rVV10 gives a two-dimensional structure of TaTi2Se6 [C2/m, #12] (1 layer) a calculated band gap of 0.00 eV.
PBE gives the (110) surface of B2 IrAl [Pm-3m] (8.5 Å film) a work function of 5.06 eV.
rev-vdW-DF2 predicts that a two-dimensional structure of Hf2S2SeTe [Pm, #6] (1 layer) (remark: doubtful: it includes the strain energy of another functional's geometry) has a formation energy of -1.37 eV per atom.
PBEsol gives a (11-20)-oriented surface of dititanium carbide (Ti2C) [R-3m, #166] (7.6 Å film) a surface energy of 3.19 J/m².